Computed values

HSE06 gives a Sr$_{Hf}$ center in ordered Hf$_{0.5}$Zr$_{0.5}$O$_{2}$ (Pc) (μ$_{tot}$(q = 0) = 0 μB, μ$_{tot}$(q = -1) = 1 μB) (remark: a lower electronic state was found; one charge is never the lowest (negative U); such values missed their lab check) a relaxation energy (charge 0, from the geometry of charge -1) of 2.24 eV, a Huang Rhys factor (charge 0, from the geometry of charge -1) of 61, an effective phonon energy (charge 0, along the 0/-1 configuration coordinate) of 34 meV and an effective phonon energy (charge -1, along the 0/-1 configuration coordinate) of 24 meV.
r2SCAN gives a Re$_{Al}$ center in α-Al$_{2}$O$_{3}$ (μ$_{tot}$(q = 0) = 2 μB, μ$_{tot}$(q = -1) = 1 μB) (remark: a lower electronic state was found; such values missed their lab check) a relaxation energy (charge 0, from the geometry of charge -1) of 1.14 eV, a Huang Rhys factor (charge 0, from the geometry of charge -1) of 17, an effective phonon energy (charge 0, along the 0/-1 configuration coordinate) of 56 meV, a relaxation energy (charge -1, from the geometry of charge 0) of 1.14 eV, a Huang Rhys factor (charge -1, from the geometry of charge 0) of 18 and an effective phonon energy (charge -1, along the 0/-1 configuration coordinate) of 54 meV.
HISS predicts that a Tc$_{Si}$ center in β-N$_{4}$Si$_{3}$ (μ$_{tot}$(q = +1) = 2 μB, μ$_{tot}$(q = 0) = 1 μB) (remark: such values missed their lab check) has a relaxation energy (charge +1, from the geometry of charge 0) of 0.64 eV, a Huang Rhys factor (charge +1, from the geometry of charge 0) of 9.0, an effective phonon energy (charge +1, along the +1/0 configuration coordinate) of 59 meV, a relaxation energy (charge 0, from the geometry of charge +1) of 0.65 eV, a Huang Rhys factor (charge 0, from the geometry of charge +1) of 9.1 and an effective phonon energy (charge 0, along the +1/0 configuration coordinate) of 59 meV.
DD-r2SCAN gives a Mg$_{Zr}$ center in monoclinic O$_{2}$Zr (P2$_{1}$/c) (μ$_{tot}$(q = -1) = 1 μB, μ$_{tot}$(q = -2) = 0 μB) (remark: one charge is never the lowest (negative U); from an extrapolated curve; such values missed their lab check) a relaxation energy (charge -1, from the geometry of charge -2) of 1.32 eV and a Huang Rhys factor (charge -1, from the geometry of charge -2) of 31.
r2SCAN gives B on Ge's site in alpha-quartz GeO2 (P3121) (net spin 2 μB at charge +1 and 1 μB at charge 0, in a metastable form at charge +1) (remark: the same atoms are lower as another defect; one charge would lose its carrier to a band; depends on the cell's size; from an extrapolated curve; such values missed their lab check) a relaxation energy (charge +1, from the geometry of charge 0) of 0.35 eV and a Huang Rhys factor (charge +1, from the geometry of charge 0) of 6.6.
DD-r2SCAN predicts that Fe on Si's site in 4H-SiC (P63mc) (on the hexagonal site of Si, net spin 4 μB at charge 0 and 5 μB at charge -1) (remark: such values missed their lab check) has a relaxation energy (charge 0, from the geometry of charge -1) of 0.28 eV, a Huang Rhys factor (charge 0, from the geometry of charge -1) of 3.7, an effective phonon energy (charge 0, along the 0/-1 configuration coordinate) of 64 meV, a relaxation energy (charge -1, from the geometry of charge 0) of 0.30 eV, a Huang Rhys factor (charge -1, from the geometry of charge 0) of 3.8 and an effective phonon energy (charge -1, along the 0/-1 configuration coordinate) of 68 meV.
HSE06 gives C on La's site in hexagonal La2O3 (P-3m1) (net spin 1 μB at charge -2 and 2 μB at charge -3, in a metastable form at charge -3) (remark: it has rearranged away from the named sites; one charge is never the lowest (negative U); the same atoms are lower as another defect; from an extrapolated curve; such values missed their lab check) a relaxation energy (charge -3, from the geometry of charge -2) of 0.88 eV and a Huang Rhys factor (charge -3, from the geometry of charge -2) of 30.
DD-r2SCAN gives a Bi$_{Si}$-F$_{i}$ pair in diamond cubic Si (μ$_{tot}$(q = +2) = 0 μB, μ$_{tot}$(q = +1) = 1 μB) (remark: one charge is never the lowest (negative U); the pair isn't bound at some charges; such values missed their lab check) a relaxation energy (charge +2, from the geometry of charge +1) of 0.18 eV, a Huang Rhys factor (charge +2, from the geometry of charge +1) of 7.9, an effective phonon energy (charge +2, along the +2/+1 configuration coordinate) of 23 meV, an effective phonon energy (charge +1, along the +2/+1 configuration coordinate) of 14 meV and an emission width at 0 K (hole capture at charge +1) of 0.16 eV.
HSE06 predicts that a S$_{C}$ center in diamond (C) (μ$_{tot}$(q = 0) = 0 μB, μ$_{tot}$(q = -1) = 1 μB) (remark: such values missed their lab check) has a relaxation energy (charge 0, from the geometry of charge -1) of 0.23 eV, a Huang Rhys factor (charge 0, from the geometry of charge -1) of 3.1, an effective phonon energy (charge 0, along the 0/-1 configuration coordinate) of 73 meV, a relaxation energy (charge -1, from the geometry of charge 0) of 0.20 eV, a Huang Rhys factor (charge -1, from the geometry of charge 0) of 2.9 and an effective phonon energy (charge -1, along the 0/-1 configuration coordinate) of 69 meV.
DD-r2SCAN gives a P$_{Se}$ center in 2H-Se$_{2}$W (P6$_{3}$/mmc) (μ$_{tot}$(q = 0) = 1 μB, μ$_{tot}$(q = -1) = 0 μB) (remark: depends on the cell's size; such values missed their lab check) a relaxation energy (charge 0, from the geometry of charge -1) of 0.02 eV, a Huang Rhys factor (charge 0, from the geometry of charge -1) of 1.3, an effective phonon energy (charge 0, along the 0/-1 configuration coordinate) of 15 meV, a relaxation energy (charge -1, from the geometry of charge 0) of 0.03 eV, a Huang Rhys factor (charge -1, from the geometry of charge 0) of 1.6 and an effective phonon energy (charge -1, along the 0/-1 configuration coordinate) of 18 meV.
r2SCAN predicts that a C$_{i}$ center in zincblende AsGa (F$\bar{4}$3m) (N↑ − N↓ equivalent to 1 μB at q = +1 and 2 μB at q = 0, higher-lying local minimum at q = +1) (remark: the spin is unsure; such values missed their lab check) has a relaxation energy (charge +1, from the geometry of charge 0) of 0.10 eV, a Huang Rhys factor (charge +1, from the geometry of charge 0) of 5.1, an effective phonon energy (charge +1, along the +1/0 configuration coordinate) of 19 meV, a relaxation energy (charge 0, from the geometry of charge +1) of 0.12 eV, a Huang Rhys factor (charge 0, from the geometry of charge +1) of 5.6 and an effective phonon energy (charge 0, along the +1/0 configuration coordinate) of 21 meV.
HISS predicts that a Cu$_{Ti}$ center in antiferrodistortive O$_{3}$SrTi (μ$_{tot}$(q = +2) = 1 μB, μ$_{tot}$(q = +1) = 0 μB) (remark: a lower electronic state was found; depends on the cell's size; may include a distortion of the host itself; such values missed their lab check) has a relaxation energy (charge +2, from the geometry of charge +1) of 1.07 eV, a Huang Rhys factor (charge +2, from the geometry of charge +1) of 32, an effective phonon energy (charge +2, along the +2/+1 configuration coordinate) of 27 meV, a relaxation energy (charge +1, from the geometry of charge +2) of 1.69 eV, a Huang Rhys factor (charge +1, from the geometry of charge +2) of 53 and an effective phonon energy (charge +1, along the +2/+1 configuration coordinate) of 28 meV.
r2SCAN predicts that a Mo$_{Al}$ center in 2H-AlN (μ$_{tot}$(q = +2) = 1 μB, μ$_{tot}$(q = +1) = 2 μB) (remark: such values missed their lab check) has a relaxation energy (charge +2, from the geometry of charge +1) of 0.71 eV, a Huang Rhys factor (charge +2, from the geometry of charge +1) of 9.5, an effective phonon energy (charge +2, along the +2/+1 configuration coordinate) of 66 meV, a relaxation energy (charge +1, from the geometry of charge +2) of 0.72 eV, a Huang Rhys factor (charge +1, from the geometry of charge +2) of 9.9 and an effective phonon energy (charge +1, along the +2/+1 configuration coordinate) of 65 meV.
HSE06 predicts that Mg on Hf's site in HfO2 (Pca21) (net spin 1 μB at charge -1 and 0 μB at charge -2) (remark: one charge is never the lowest (negative U); from an extrapolated curve; such values missed their lab check) has a relaxation energy (charge -1, from the geometry of charge -2) of 1.21 eV and a Huang Rhys factor (charge -1, from the geometry of charge -2) of 35.
HISS gives a Mn$_{Ga}$ center in cubic GaP (μ$_{tot}$(q = 0) = 4 μB, μ$_{tot}$(q = -1) = 5 μB) (remark: from an extrapolated curve; such values missed their lab check) a relaxation energy (charge 0, from the geometry of charge -1) of 0.10 eV and a Huang Rhys factor (charge 0, from the geometry of charge -1) of 4.3.
HISS predicts that a P$_{Si}$-P$_{Si}$ pair in α-quartz O$_{2}$Si (μ$_{tot}$(q = +2) = 0 μB, μ$_{tot}$(q = +1) = 1 μB) (remark: one charge is never the lowest (negative U); the pair isn't bound at some charges; from an extrapolated curve; such values missed their lab check) has a relaxation energy (charge +1, from the geometry of charge +2) of 4.14 eV.
HSE06 gives interstitial H in wurtzite BeO (P63mc) (net spin 0 μB at charge +1 and 1 μB at charge 0, in a metastable form at charge 0) (remark: one charge is never the lowest (negative U); such values missed their lab check) a relaxation energy (charge +1, from the geometry of charge 0) of 3.56 eV, a Huang Rhys factor (charge +1, from the geometry of charge 0) of 34, an effective phonon energy (charge +1, along the +1/0 configuration coordinate) of 101 meV, an effective phonon energy (charge 0, along the +1/0 configuration coordinate) of 81 meV and an emission width at 0 K (hole capture at charge 0) of 1.17 eV.
r2SCAN predicts that a C$_{O}$ center in cassiterite (O$_{2}$Sn) (N↑ − N↓ equivalent to 0 μB at q = +4 and 1 μB at q = +3, higher-lying local minimum at q = +3) (remark: it has rearranged away from the named sites; one charge is never the lowest (negative U); the same atoms are lower as another defect; from an extrapolated curve; such values missed their lab check) has a relaxation energy (charge +3, from the geometry of charge +4) of 0.56 eV and a Huang Rhys factor (charge +3, from the geometry of charge +4) of 23.
HSE06 gives a v$_{S}$ center in 2H-MoS$_{2}$ (P6$_{3}$/mmc) (μ$_{tot}$(q = 0) = 0 μB, μ$_{tot}$(q = -1) = 1 μB) (remark: may be a broken-symmetry spin state; such values missed their lab check) a relaxation energy (charge 0, from the geometry of charge -1) of 0.09 eV, a Huang Rhys factor (charge 0, from the geometry of charge -1) of 4.2, an effective phonon energy (charge 0, along the 0/-1 configuration coordinate) of 21 meV, a relaxation energy (charge -1, from the geometry of charge 0) of 0.09 eV, a Huang Rhys factor (charge -1, from the geometry of charge 0) of 4.4 and an effective phonon energy (charge -1, along the 0/-1 configuration coordinate) of 21 meV.
r2SCAN gives a C$_{N}$ center in N$_{2}$OSi$_{2}$ (Cmc2$_{1}$) (μ$_{tot}$(q = 0) = 1 μB, μ$_{tot}$(q = -1) = 0 μB) (remark: such values missed their lab check) a relaxation energy (charge 0, from the geometry of charge -1) of 0.92 eV, a Huang Rhys factor (charge 0, from the geometry of charge -1) of 13, an effective phonon energy (charge 0, along the 0/-1 configuration coordinate) of 62 meV, a relaxation energy (charge -1, from the geometry of charge 0) of 0.95 eV, a Huang Rhys factor (charge -1, from the geometry of charge 0) of 13 and an effective phonon energy (charge -1, along the 0/-1 configuration coordinate) of 65 meV.
HISS gives an Os$_{Ti}$ center in rutile O$_{2}$Ti (P4$_{2}$/mnm) (μ$_{tot}$(q = -1) = 1 μB, μ$_{tot}$(q = -2) = 0 μB) (remark: the spin is unsure; a lower electronic state was found; depends on the cell's size; such values missed their lab check) a relaxation energy (charge -1, from the geometry of charge -2) of 0.65 eV, a Huang Rhys factor (charge -1, from the geometry of charge -2) of 18, an effective phonon energy (charge -1, along the -1/-2 configuration coordinate) of 25 meV, a relaxation energy (charge -2, from the geometry of charge -1) of 0.53 eV, a Huang Rhys factor (charge -2, from the geometry of charge -1) of 14 and an effective phonon energy (charge -2, along the -1/-2 configuration coordinate) of 25 meV.
DD-r2SCAN predicts that a Be$_{Ga}$-v$_{Ga}$ pair in wurtzite GaN (P6$_{3}$mc) (μ$_{tot}$(q = 0) = 2 μB, μ$_{tot}$(q = -1) = 3 μB) (remark: the same atoms are lower as another defect; may be a broken-symmetry spin state; the spin is unsure; such values missed their lab check) has a relaxation energy (charge 0, from the geometry of charge -1) of 0.62 eV, a Huang Rhys factor (charge 0, from the geometry of charge -1) of 16, an effective phonon energy (charge 0, along the 0/-1 configuration coordinate) of 34 meV, a relaxation energy (charge -1, from the geometry of charge 0) of 0.49 eV, a Huang Rhys factor (charge -1, from the geometry of charge 0) of 12 and an effective phonon energy (charge -1, along the 0/-1 configuration coordinate) of 32 meV.
HISS predicts that a vacancy of N in h-BN (P63/mmc) (net spin 0 μB at charge +1 and 1 μB at charge 0) (remark: such values missed their lab check) has a relaxation energy (charge +1, from the geometry of charge 0) of 1.13 eV, a Huang Rhys factor (charge +1, from the geometry of charge 0) of 22, an effective phonon energy (charge +1, along the +1/0 configuration coordinate) of 47 meV, a relaxation energy (charge 0, from the geometry of charge +1) of 0.69 eV, a Huang Rhys factor (charge 0, from the geometry of charge +1) of 14 and an effective phonon energy (charge 0, along the +1/0 configuration coordinate) of 44 meV.
HISS gives a vacancy of S in zinc-blende ZnS (F-43m) (net spin 0 μB at charge 0 and 1 μB at charge -1) (remark: from an extrapolated curve; such values missed their lab check) a relaxation energy (charge -1, from the geometry of charge 0) of 0.86 eV and a Huang Rhys factor (charge -1, from the geometry of charge 0) of 51.